First-principles data

compound & functional & remark & E$_a$ relative to separately adsorbed reactants [eV] \\
\hline
elementary step CH$_3$C(CH$_2$)O* + O* → CH$_2$C(CH$_2$)O* + OH* on Ru(10-15) & rev-vdW-DF2 & this method missed its lab check; the barrier may be too low, as DFT didn't follow the whole path & 1.38 \\